Relaxed structures from a DFT study of an O vacancy near the interface of orthorhombic HfO2(100) on amorphous Al2O3

They can include metastable forms and reference structures, such as a clean host or a free molecule. Learned potentials proposed many of the starting structures, and made any amorphous part.

A periodic cell (Al54Hf50O180, charge +1, net moment 1 μB), relaxed in r2SCAN:
284
Lattice="11.2608 0 0 0.0512 11.2991 0 0 0 24.4026" pbc="T T T"
O 7.097 3.962 0.036
O 6.182 1.591 0.09
O 3.627 8.156 0.121
O 7.487 8.689 0.123
O 4.513 10.721 0.086
O 1.406 3.421 0.153
O 4.674 4.47 0.228
O 8.598 6.116 0.154
O 10.069 10.059 0.364
O 8.946 2.186 0.479
O 11.102 6.472 0.509
O 1.844 10.973 0.521
Hf 6.411 11.068 0.955
Hf 1.907 1.68 1.129
Hf 8.831 4.252 1.138
Hf 4.144 6.372 1.063
Hf 11.069 8.34 1.222
Hf 1.074 5.073 1.419
Hf 9.846 0.632 1.546
Hf 5.523 3.034 1.458
Hf 7.532 7.204 1.508
Hf 3.259 9.705 1.472
O 3.773 1.798 1.815
O 8.161 10.898 1.964
O 10.607 4.024 2.062
O 1.553 8.558 2.066
O 5.914 6.149 2.218
O 9.434 7.906 2.401
O 0.44 1.146 2.482
O 7.304 3.404 2.545
O 2.81 5.625 2.518
O 5.101 10.179 2.462
O 6.056 1.202 2.68
O 3.868 7.962 2.719
O 1.637 3.382 2.758
O 8.348 5.648 2.776
O 10.564 10.226 2.828
O 0.401 6.357 3.115
O 7.099 8.507 3.123
O 2.664 10.874 3.143
O 9.377 1.753 3.219
O 4.884 3.92 3.229
Hf 4.344 0.637 3.715
Hf 8.796 9.627 3.694
Hf 11.116 2.884 3.765
Hf 6.584 5.108 3.849
Hf 2.124 7.4 3.776
Hf 7.534 1.832 4.069
Hf 3.067 4.067 4.107
Hf 9.855 6.339 4.07
Hf 5.321 8.615 4.087
Hf 0.817 10.851 4.094
O 3.159 1.999 4.619
O 0.941 8.807 4.643
O 7.689 11.057 4.621
O 9.958 4.303 4.657
O 5.427 6.566 4.694
O 0.144 1.285 5.113
O 2.401 5.811 5.116
O 9.177 8.076 5.073
O 4.671 10.359 5.108
O 6.904 3.529 5.176
O 5.771 1.294 5.34
O 1.295 3.535 5.377
O 8.058 5.806 5.361
O 3.539 8.087 5.354
O 10.314 10.329 5.396
O 8.785 2.015 5.832
O 11.062 6.54 5.82
O 6.576 8.814 5.821
O 2.064 11.039 5.843
O 4.304 4.27 5.85
Hf 1.934 1.78 6.384
Hf 8.701 4.066 6.397
Hf 4.202 6.335 6.389
Hf 10.952 8.595 6.376
Hf 6.476 10.859 6.37
Hf 9.931 0.606 6.709
Hf 5.467 2.854 6.734
Hf 0.951 5.114 6.713
Hf 7.724 7.383 6.707
Hf 3.243 9.649 6.727
O 3.758 1.68 7.282
O 10.521 3.945 7.292
O 6.042 6.211 7.251
O 1.516 8.526 7.281
O 8.273 10.755 7.296
O 0.457 1.1 7.719
O 2.724 5.63 7.697
O 9.493 7.913 7.746
O 7.24 3.39 7.762
O 5.04 10.152 7.781
O 6.122 1.127 8.001
O 1.6 3.357 8.016
O 8.409 5.632 7.974
O 3.884 7.902 7.965
O 10.607 10.144 7.993
O 9.362 1.729 8.486
O 4.885 3.94 8.488
O 0.373 6.237 8.454
O 7.148 8.455 8.467
O 2.685 10.73 8.5
Hf 4.366 0.562 9.016
Hf 11.057 2.834 9.02
Hf 6.589 5.121 8.997
Hf 2.103 7.347 8.975
Hf 8.818 9.664 9.044
Hf 3.075 3.982 9.339
Hf 9.833 6.354 9.339
Hf 0.817 10.753 9.279
Hf 7.56 1.828 9.407
Hf 5.353 8.533 9.378
O 5.329 6.487 9.815
O 3.159 1.931 9.9
O 0.897 8.738 9.9
O 10.011 4.319 9.989
O 7.668 11.092 9.959
O 2.404 5.704 10.215
O 0.16 1.175 10.282
O 6.939 3.559 10.363
O 9.227 8.08 10.4
O 8.005 5.839 10.535
O 4.698 10.293 10.488
O 3.477 8.026 10.608
O 10.239 10.375 10.599
O 5.694 1.317 10.669
O 1.28 3.44 10.678
O 6.687 8.831 11.03
O 8.815 2.011 11.169
O 4.298 4.212 11.208
O 11.029 6.572 11.187
O 2.056 10.856 11.168
Hf 1.854 1.537 11.479
Hf 8.578 4.137 11.64
Hf 4.055 6.251 11.584
Hf 10.979 8.698 11.621
Hf 6.471 10.809 11.672
Hf 0.769 5.007 11.855
Hf 7.813 7.369 11.946
Hf 9.953 0.596 12.139
Hf 3.358 9.502 12.066
Hf 5.324 2.732 12.159
O 5.865 6.733 12.342
O 10.385 4.075 12.649
O 3.395 1.926 12.697
O 2.32 5.874 12.699
O 8.36 10.622 12.688
O 1.455 8.49 12.76
O 0.387 1.605 12.901
O 7.073 3.401 12.957
O 8.312 5.687 13.114
O 9.607 8.049 13.114
O 11.021 10.295 13.087
O 6.093 0.928 13.168
O 5.162 9.784 13.178
O 3.773 7.665 13.313
O 7.314 8.194 13.839
O 2.815 10.425 13.849
O 9.386 1.937 13.916
Al 10.926 2.933 13.93
O 1.354 3.835 13.869
Al 5.557 7.753 13.856
Al 2.087 7.129 13.986
Al 2.869 2.837 14.125
O 4.409 3.712 14.093
Al 8.605 9.454 14.055
Al 1.158 9.878 14.147
Al 7.889 2.73 14.343
O 0.293 6.339 14.472
Al 7.628 5.742 14.737
Al 10.108 7.313 14.721
Al 6.372 0.334 14.79
O 5.874 6.049 14.815
Al 4.155 9.969 14.945
Al 4.453 5.076 15.148
O 1.615 8.387 15.248
O 2.763 5.755 15.304
O 7.703 10.465 15.267
O 8.066 4.139 15.424
Al 0.988 4.923 15.363
O 5.035 8.45 15.419
O 9.974 9.004 15.386
O 6.966 1.81 15.473
O 2.316 2.088 15.518
O 10.784 3.837 15.593
O 0.752 10.939 15.598
O 4.98 0.016 15.76
O 8.823 6.636 15.783
Al 1.65 0.887 16.491
O 3.203 9.975 16.523
Al 10.934 9.948 16.55
Al 9.35 3.935 16.652
O 4.46 4.845 16.922
Al 2.22 8.629 16.888
Al 5.249 7.832 17.045
Al 8.104 10.239 16.971
Al 7.295 1.99 17.162
O 1.216 5.242 17.194
O 9.04 2.3 17.296
Al 2.961 5.65 17.436
O 6.537 6.561 17.447
O 9.73 10.859 17.414
Al 4.345 11.014 17.446
O 3.43 7.396 17.48
O 7.205 0.311 17.734
O 0.457 1.345 17.746
Al 8.514 6.773 17.683
O 0.729 9.156 17.749
O 2.831 0.733 17.836
O 5.411 9.382 17.843
O 6.422 3.207 17.92
Al 5.944 4.849 17.897
O 8.916 5.027 17.985
Al 10.05 1.164 18.252
O 10.3 7.125 18.253
Al 0.283 5.874 18.556
O 5.012 0.148 19.076
Al 1.656 1.132 19.144
O 3.161 5.412 19.273
O 1.365 7.083 19.276
Al 0.079 8.358 19.259
Al 6.93 0.125 19.464
Al 5.035 9.349 19.559
O 1.699 2.902 19.687
O 5.85 4.972 19.655
O 7.986 6.829 19.665
O 10.191 2.18 19.763
O 10.862 4.797 19.762
O 5.012 7.555 19.815
O 3.234 9.206 19.781
O 8.814 0.241 19.913
Al 3.127 7.276 19.886
O 0.551 11.145 19.946
Al 9.042 5.151 19.957
O 9.817 8.909 20.108
Al 3.082 3.917 20.201
O 6.805 1.642 20.337
O 4.457 2.84 20.263
O 8.1 3.733 20.31
Al 6.305 6.5 20.309
Al 4.428 1.092 20.448
Al 0.127 3.252 20.398
Al 6.264 3.396 20.446
O 6.517 9.983 20.35
O 2.741 0.597 20.508
Al 8.597 2.028 20.615
Al 10.237 10.588 20.64
Al 2.066 10.231 20.721
O 0.871 8.878 20.933
Al 8.907 7.711 21.133
O 9.293 6.004 21.551
O 3.066 7.171 21.791
O 5.007 0.308 21.948
O 2.556 4.311 21.901
O 6.404 6.259 22.04
O 7.741 8.694 22.044
O 0.253 2.789 22.098
Al 6.342 10.276 22.1
O 6.201 3.511 22.258
O 8.727 2.071 22.378
O 0.496 6.344 22.398
Al 0.305 8.103 22.398
O 2.79 10.086 22.391
O 10.294 10.563 22.383
O 5.299 8.882 22.525
Al 2.149 5.895 22.645
Al 3.607 8.559 22.817
Al 1.828 2.999 22.896
O 9.859 7.987 22.881
Al 3.657 0.159 23.111
Al 6.579 7.763 23.102
Al 10.034 6.007 23.293
O 2.762 1.626 23.388
Al 7.275 2.484 23.379
Al 10.17 2.486 23.4
Al 6.027 4.972 23.381
Al 8.831 9.572 23.406
O 7.441 10.867 23.379
O 10.013 4.233 23.762
O 0.852 8.924 23.816
Al 0.295 10.671 23.799
O 11.135 1.128 24.214
O 5.891 6.663 24.302
O 2.431 5.841 24.36

A periodic cell (Al54Hf50O180, charge +1, net moment 1 μB), relaxed in r2SCAN:
284
Lattice="11.2608 0 0 0.0512 11.2991 0 0 0 24.4026" pbc="T T T"
O 7.104 3.959 0.021
O 6.18 1.588 0.09
O 3.627 8.15 0.111
O 7.503 8.672 0.112
O 4.516 10.717 0.074
O 1.414 3.411 0.153
O 4.679 4.464 0.228
O 8.61 6.107 0.159
O 10.074 10.047 0.366
O 8.96 2.181 0.492
O 11.117 6.466 0.498
O 1.856 10.966 0.504
Hf 6.411 11.067 0.957
Hf 1.913 1.669 1.125
Hf 8.835 4.244 1.14
Hf 4.149 6.368 1.055
Hf 11.075 8.328 1.215
Hf 1.084 5.067 1.411
Hf 9.851 0.624 1.549
Hf 5.525 3.032 1.46
Hf 7.54 7.198 1.505
Hf 3.266 9.698 1.465
O 3.778 1.795 1.81
O 8.162 10.892 1.962
O 10.614 4.028 2.063
O 1.556 8.559 2.062
O 5.92 6.146 2.214
O 9.442 7.902 2.399
O 0.447 1.141 2.478
O 7.308 3.402 2.542
O 2.816 5.624 2.509
O 5.106 10.176 2.455
O 6.061 1.199 2.683
O 3.873 7.961 2.717
O 1.644 3.379 2.759
O 8.354 5.645 2.779
O 10.566 10.227 2.836
O 0.408 6.359 3.11
O 7.104 8.503 3.122
O 2.67 10.873 3.137
O 9.384 1.751 3.22
O 4.889 3.919 3.23
Hf 4.349 0.632 3.717
Hf 8.8 9.621 3.696
Hf 11.123 2.882 3.764
Hf 6.59 5.107 3.849
Hf 2.129 7.398 3.774
Hf 7.542 1.829 4.072
Hf 3.073 4.066 4.108
Hf 9.863 6.336 4.07
Hf 5.328 8.611 4.088
Hf 0.825 10.847 4.097
O 3.17 1.997 4.62
O 0.952 8.804 4.647
O 7.701 11.054 4.625
O 9.968 4.301 4.658
O 5.433 6.565 4.693
O 0.155 1.282 5.11
O 2.41 5.81 5.113
O 9.187 8.073 5.073
O 4.681 10.356 5.107
O 6.913 3.527 5.174
O 5.782 1.291 5.345
O 1.304 3.533 5.378
O 8.065 5.805 5.364
O 3.547 8.086 5.361
O 10.328 10.325 5.407
O 8.794 2.014 5.834
O 11.072 6.539 5.82
O 6.585 8.812 5.823
O 2.078 11.037 5.844
O 4.312 4.269 5.853
Hf 1.942 1.779 6.387
Hf 8.709 4.065 6.4
Hf 4.21 6.333 6.393
Hf 10.961 8.591 6.382
Hf 6.486 10.856 6.376
Hf 9.938 0.603 6.714
Hf 5.475 2.852 6.737
Hf 0.96 5.113 6.716
Hf 7.732 7.381 6.712
Hf 3.253 9.648 6.734
O 3.768 1.676 7.287
O 10.531 3.945 7.293
O 6.049 6.211 7.253
O 1.523 8.532 7.293
O 8.28 10.753 7.305
O 0.465 1.098 7.714
O 2.732 5.632 7.7
O 9.5 7.912 7.749
O 7.247 3.39 7.76
O 5.048 10.152 7.789
O 6.133 1.125 8.008
O 1.612 3.355 8.018
O 8.418 5.632 7.977
O 3.892 7.904 7.978
O 10.614 10.142 8.008
O 9.371 1.728 8.489
O 4.893 3.94 8.492
O 0.384 6.24 8.457
O 7.153 8.454 8.477
O 2.694 10.729 8.511
Hf 4.378 0.56 9.025
Hf 11.067 2.832 9.022
Hf 6.598 5.12 9
Hf 2.113 7.349 8.987
Hf 8.827 9.658 9.057
Hf 3.085 3.98 9.345
Hf 9.844 6.35 9.346
Hf 0.827 10.742 9.287
Hf 7.573 1.824 9.414
Hf 5.36 8.533 9.395
O 5.337 6.488 9.819
O 3.173 1.931 9.907
O 0.909 8.736 9.918
O 10.014 4.314 9.985
O 7.682 11.088 9.978
O 2.416 5.705 10.221
O 0.179 1.167 10.271
O 6.951 3.556 10.359
O 9.242 8.074 10.403
O 8.014 5.836 10.538
O 4.712 10.294 10.512
O 3.486 8.038 10.635
O 10.241 10.371 10.624
O 5.705 1.316 10.671
O 1.287 3.441 10.677
O 6.704 8.831 11.047
O 8.826 2 11.178
O 4.304 4.211 11.22
O 11.048 6.573 11.192
O 2.072 10.846 11.196
Hf 1.855 1.53 11.474
Hf 8.585 4.128 11.641
Hf 4.066 6.255 11.593
Hf 10.993 8.699 11.642
Hf 6.481 10.807 11.681
Hf 0.795 5.012 11.859
Hf 7.827 7.358 11.954
Hf 3.372 9.505 12.116
Hf 9.954 0.584 12.176
Hf 5.323 2.72 12.166
O 5.873 6.731 12.347
O 10.393 4.087 12.641
O 3.39 1.918 12.701
O 2.339 5.896 12.707
O 1.46 8.49 12.817
O 8.358 10.628 12.767
O 0.393 1.617 12.898
O 7.074 3.385 12.958
O 8.309 5.664 13.114
O 9.61 8.033 13.101
O 11.054 10.305 13.097
O 6.085 0.922 13.166
O 5.186 9.787 13.219
O 3.793 7.673 13.33
O 1.352 3.875 13.834
O 9.4 1.939 13.917
Al 10.933 2.948 13.918
Al 5.568 7.747 13.867
O 7.328 8.15 13.858
O 2.828 10.41 13.93
Al 2.118 7.133 14.026
Al 2.845 2.849 14.102
O 4.405 3.684 14.11
Al 8.583 9.43 14.119
Al 1.157 9.858 14.203
Al 7.89 2.708 14.341
O 0.335 6.363 14.501
Al 7.637 5.718 14.744
Al 10.121 7.295 14.701
Al 6.366 0.285 14.776
O 5.875 6.036 14.815
Al 4.156 9.938 15.028
Al 4.464 5.055 15.153
O 2.786 5.748 15.315
O 1.731 8.4 15.317
O 10.018 8.981 15.343
O 7.596 10.35 15.345
O 8.057 4.107 15.436
Al 1 4.921 15.37
O 5.057 8.435 15.447
O 6.993 1.75 15.456
O 2.173 2.13 15.466
O 10.792 3.83 15.589
O 4.928 0.092 15.743
O 0.716 10.915 15.651
O 8.862 6.591 15.757
Al 1.461 0.99 16.47
Al 10.848 9.93 16.598
Al 9.356 3.908 16.66
O 3.357 9.937 16.725
O 4.466 4.792 16.92
Al 5.381 7.757 17.036
Al 2.264 8.636 16.986
Al 7.298 1.946 17.144
Al 7.8 10.021 17.099
O 1.246 5.212 17.195
O 9.024 2.273 17.305
Al 4.153 0.034 17.37
Al 2.991 5.64 17.435
O 6.59 6.435 17.407
O 3.521 7.379 17.509
O 9.574 10.736 17.461
Al 8.547 6.779 17.66
O 7.174 0.304 17.769
O 2.717 0.93 17.764
O 0.322 1.296 17.779
O 0.726 9.178 17.767
O 6.034 9.208 17.817
O 6.393 3.13 17.924
Al 5.955 4.783 17.887
O 8.949 5.014 17.984
Al 9.92 1.065 18.295
O 10.336 7.103 18.259
Al 0.315 5.856 18.554
O 4.938 0.041 18.981
Al 1.57 1.137 19.152
O 1.416 7.088 19.22
O 3.175 5.386 19.27
Al 0.09 8.336 19.251
Al 5.127 9.367 19.401
Al 7 0.129 19.492
O 5.838 4.95 19.643
O 1.667 2.891 19.692
O 8.001 6.802 19.668
O 3.289 9.194 19.699
O 10.164 2.181 19.777
O 10.875 4.804 19.774
Al 3.185 7.273 19.841
O 5.065 7.568 19.753
O 8.832 0.241 19.913
Al 9.046 5.147 19.945
O 0.542 11.127 19.961
O 9.832 8.885 20.12
O 4.444 2.791 20.221
Al 3.074 3.888 20.188
O 6.791 1.628 20.344
O 8.078 3.739 20.312
Al 6.318 6.481 20.287
O 2.736 0.564 20.43
Al 4.422 1.039 20.402
Al 0.102 3.252 20.409
Al 6.24 3.382 20.441
O 6.507 10.027 20.358
Al 8.591 2.055 20.636
Al 2.102 10.193 20.674
Al 10.247 10.558 20.651
O 0.9 8.85 20.912
Al 8.913 7.686 21.134
O 9.299 5.981 21.558
O 3.099 7.158 21.76
O 4.985 0.303 21.926
O 2.564 4.293 21.89
O 6.395 6.247 22.024
O 7.747 8.681 22.028
O 0.245 2.782 22.105
Al 6.317 10.275 22.105
O 6.172 3.499 22.251
O 8.714 2.071 22.392
O 0.515 6.338 22.384
Al 0.315 8.094 22.386
O 2.807 10.068 22.353
O 10.285 10.549 22.387
O 5.309 8.87 22.533
Al 2.171 5.889 22.62
Al 3.619 8.544 22.8
Al 1.824 2.995 22.892
O 9.869 7.972 22.878
Al 3.646 0.146 23.103
Al 6.588 7.75 23.089
Al 10.045 5.997 23.291
O 2.752 1.613 23.369
Al 7.252 2.483 23.37
Al 10.167 2.478 23.413
Al 6.023 4.967 23.373
Al 8.83 9.559 23.4
O 7.432 10.857 23.374
O 10.023 4.226 23.768
O 0.859 8.921 23.803
Al 0.294 10.662 23.796
O 11.136 1.115 24.212
O 2.444 5.831 24.341
O 5.899 6.654 24.293

A periodic cell (Al54Hf50O180, charge +2), relaxed in r2SCAN:
284
Lattice="11.2608 0 0 0.0512 11.2991 0 0 0 24.4026" pbc="T T T"
O 7.11 3.96 0.013
O 6.18 1.589 0.096
O 3.626 8.145 0.101
O 7.5 8.662 0.099
O 4.526 10.703 0.063
O 1.414 3.402 0.156
O 4.68 4.46 0.235
O 8.618 6.103 0.178
O 10.07 10.037 0.367
O 8.965 2.181 0.507
O 11.126 6.47 0.497
O 1.871 10.963 0.488
Hf 4.153 6.367 1.049
Hf 6.41 11.073 0.962
Hf 1.921 1.663 1.126
Hf 8.833 4.242 1.152
Hf 11.08 8.328 1.226
Hf 1.091 5.068 1.406
Hf 5.527 3.037 1.466
Hf 7.546 7.206 1.509
Hf 3.276 9.697 1.463
Hf 9.854 0.624 1.554
O 3.785 1.802 1.811
O 8.164 10.893 1.96
O 10.617 4.048 2.071
O 1.566 8.573 2.061
O 5.921 6.162 2.215
O 9.441 7.911 2.402
O 0.452 1.152 2.478
O 7.309 3.415 2.549
O 2.816 5.639 2.507
O 5.109 10.19 2.457
O 6.068 1.211 2.691
O 3.882 7.974 2.722
O 1.649 3.394 2.764
O 8.353 5.657 2.795
O 10.573 10.234 2.837
O 0.411 6.386 3.106
O 7.108 8.516 3.127
O 2.676 10.893 3.128
O 9.389 1.76 3.226
O 4.894 3.935 3.235
Hf 4.352 0.652 3.718
Hf 8.803 9.637 3.698
Hf 11.125 2.902 3.765
Hf 2.135 7.416 3.774
Hf 6.59 5.127 3.855
Hf 7.547 1.852 4.079
Hf 3.076 4.088 4.109
Hf 9.868 6.356 4.073
Hf 5.335 8.632 4.092
Hf 0.832 10.87 4.093
O 3.176 2.021 4.62
O 0.966 8.829 4.646
O 7.707 11.077 4.627
O 9.971 4.322 4.665
O 5.448 6.589 4.706
O 0.166 1.307 5.112
O 2.421 5.836 5.122
O 9.196 8.097 5.075
O 4.692 10.382 5.112
O 6.921 3.557 5.19
O 5.791 1.323 5.356
O 1.31 3.562 5.384
O 8.075 5.832 5.389
O 3.561 8.111 5.37
O 10.336 10.352 5.402
O 8.802 2.048 5.841
O 11.084 6.565 5.821
O 6.591 8.84 5.837
O 2.09 11.066 5.845
O 4.32 4.298 5.861
Hf 1.955 1.809 6.384
Hf 8.72 4.095 6.408
Hf 4.224 6.362 6.4
Hf 10.974 8.618 6.373
Hf 6.5 10.887 6.376
Hf 9.956 0.635 6.704
Hf 5.489 2.89 6.745
Hf 0.974 5.147 6.718
Hf 7.736 7.412 6.727
Hf 3.266 9.681 6.733
O 3.783 1.718 7.285
O 10.539 3.992 7.3
O 6.055 6.243 7.28
O 1.54 8.563 7.288
O 8.298 10.787 7.3
O 0.478 1.136 7.714
O 2.746 5.668 7.719
O 9.51 7.949 7.745
O 7.264 3.432 7.794
O 5.059 10.198 7.801
O 6.149 1.168 8.018
O 1.619 3.399 8.022
O 8.413 5.68 8.021
O 3.91 7.944 7.995
O 10.643 10.176 7.991
O 9.387 1.759 8.491
O 4.907 3.992 8.509
O 0.399 6.282 8.467
O 7.165 8.508 8.507
O 2.713 10.768 8.521
Hf 4.386 0.621 9.023
Hf 11.078 2.87 9.02
Hf 6.607 5.161 9.031
Hf 2.123 7.404 8.99
Hf 8.863 9.693 9.034
Hf 3.082 4.054 9.339
Hf 0.84 10.786 9.279
Hf 7.588 1.881 9.409
Hf 9.863 6.376 9.358
Hf 5.363 8.621 9.395
O 3.18 1.996 9.886
O 5.391 6.575 9.855
O 0.924 8.78 9.91
O 10.003 4.335 9.972
O 7.707 11.129 9.969
O 0.205 1.211 10.272
O 2.437 5.785 10.25
O 6.934 3.592 10.416
O 9.237 8.104 10.382
O 4.747 10.381 10.543
O 8.048 5.844 10.626
O 10.267 10.401 10.601
O 5.714 1.379 10.679
O 1.313 3.511 10.693
O 3.517 8.139 10.658
O 6.641 8.885 11.134
O 8.83 2.057 11.18
O 4.307 4.3 11.208
O 11.071 6.597 11.214
O 2.1 10.889 11.216
Hf 1.889 1.589 11.461
Hf 4.121 6.356 11.582
Hf 11.014 8.729 11.634
Hf 8.667 4.149 11.675
Hf 6.554 10.922 11.673
Hf 0.874 5.078 11.906
Hf 7.809 7.421 11.946
Hf 5.396 2.875 12.104
Hf 3.44 9.639 12.139
Hf 9.983 0.598 12.162
O 5.946 6.584 12.429
O 10.466 4.088 12.619
O 3.474 1.919 12.652
O 2.447 5.956 12.747
O 8.391 10.646 12.733
O 1.497 8.509 12.817
O 0.422 1.617 12.889
O 7.093 3.678 13.019
O 9.555 8.134 13.003
O 6.474 1.219 13.133
O 11.07 10.314 13.085
O 8.602 5.837 13.32
O 3.93 7.824 13.316
O 5.267 10.273 13.376
O 9.377 1.927 13.843
O 1.41 3.87 13.832
O 7.274 8.209 13.829
Al 10.94 2.925 13.896
Al 2.139 7.179 14.025
Al 5.637 7.547 13.989
O 2.828 10.384 13.989
Al 2.864 2.772 14.092
O 4.407 3.639 14.135
Al 8.566 9.442 14.095
Al 7.729 2.481 14.196
Al 1.15 9.828 14.198
O 0.265 6.332 14.402
Al 9.865 7.052 14.479
Al 6.197 0.224 14.62
Al 7.629 5.454 14.752
O 5.894 5.924 14.88
Al 4.159 9.89 15.084
Al 4.423 4.998 15.179
Al 0.974 4.938 15.32
O 2.782 5.777 15.32
O 1.736 8.372 15.331
O 9.866 8.814 15.319
O 7.532 10.375 15.278
O 2.116 1.955 15.362
O 8.056 3.882 15.433
O 6.864 1.656 15.459
O 5.096 8.377 15.502
O 10.816 3.769 15.551
O 0.607 10.812 15.652
O 4.875 0.076 15.784
O 8.743 6.466 15.821
Al 1.357 0.908 16.436
Al 10.731 9.767 16.544
Al 9.388 3.731 16.614
O 3.378 9.862 16.796
O 4.402 4.736 16.938
Al 2.228 8.596 17.014
Al 7.648 10.217 17.006
Al 7.243 1.977 17.092
Al 5.425 7.713 17.117
O 1.204 5.189 17.157
O 8.998 2.131 17.27
Al 4.068 0.052 17.363
Al 2.941 5.622 17.429
O 9.422 10.547 17.438
O 6.595 6.344 17.457
O 3.511 7.347 17.544
O 2.626 0.915 17.731
Al 8.556 6.479 17.659
O 0.656 9.124 17.744
O 7.096 0.379 17.817
O 0.234 1.196 17.765
O 6.317 9.139 17.79
Al 5.863 4.737 17.934
O 6.385 3.123 17.975
O 9.061 4.814 17.984
O 10.263 7.052 18.225
Al 9.85 0.965 18.32
Al 0.258 5.807 18.519
O 4.92 11.252 18.957
Al 1.506 1.096 19.134
O 1.375 7.053 19.167
Al 0.047 8.286 19.233
O 3.141 5.354 19.26
Al 5.144 9.382 19.388
Al 7.05 0.122 19.528
O 8.027 6.692 19.635
O 5.119 7.566 19.622
O 1.642 2.852 19.665
O 5.765 4.92 19.685
O 3.293 9.145 19.706
O 10.138 2.178 19.766
O 10.891 4.802 19.823
Al 3.172 7.243 19.79
O 8.861 0.201 19.878
O 0.509 11.079 19.945
Al 9.067 5.091 20.012
O 9.8 8.835 20.107
O 4.422 2.732 20.195
Al 3.056 3.846 20.172
O 8.043 3.729 20.338
Al 6.324 6.45 20.264
O 2.689 0.522 20.399
Al 4.372 0.982 20.384
O 6.807 1.599 20.384
Al 0.095 3.224 20.411
O 6.504 10.031 20.362
Al 6.21 3.345 20.453
Al 8.591 2.063 20.655
Al 2.085 10.148 20.661
Al 10.246 10.494 20.659
O 0.872 8.811 20.895
Al 8.918 7.646 21.161
O 9.285 5.947 21.598
O 3.11 7.129 21.722
O 4.944 0.277 21.912
O 2.555 4.262 21.872
O 6.387 6.244 22.002
O 7.742 8.655 22.013
O 0.236 2.76 22.106
Al 6.286 10.275 22.113
O 6.143 3.482 22.258
O 2.788 10.038 22.341
O 8.712 2.064 22.405
O 0.519 6.319 22.384
Al 0.317 8.071 22.392
O 10.268 10.529 22.387
O 5.298 8.849 22.505
Al 2.178 5.865 22.6
Al 3.611 8.516 22.783
Al 1.815 2.98 22.893
O 9.868 7.956 22.869
Al 3.614 0.119 23.109
Al 6.582 7.739 23.076
Al 10.054 5.984 23.316
O 2.744 1.6 23.362
Al 7.241 2.482 23.37
Al 10.166 2.471 23.427
Al 6.015 4.96 23.368
Al 8.821 9.548 23.399
O 7.419 10.846 23.363
O 10.033 4.217 23.784
O 0.853 8.913 23.802
Al 0.287 10.65 23.797
O 11.131 1.1 24.214
O 2.453 5.819 24.323
O 5.898 6.64 24.278
